First-principles data

At the rVV10 level, BiIn5S2Te7 (Cm) shows an average volume per atom of 32 Å3/atom.
At the r2SCAN meta-GGA level, InAl3As2P2 (Pm) (keeping the GaAl3As2P2 lattice) shows a mean distance to the closest neighbouring atom of 2.365 Å and an average of the 4 shortest interatomic distances from the In site of 2.514 Å.
At the SCAN level, nickel germanide (C2/m) (remark: doubtful: it includes the strain energy of another functional's geometry) shows a heat of formation of -0.2 eV/atom.
At the MS2 level, indium selenide bromide (P3m1) (remark: doubtful) shows an average electron effective mass of 0.22 m0.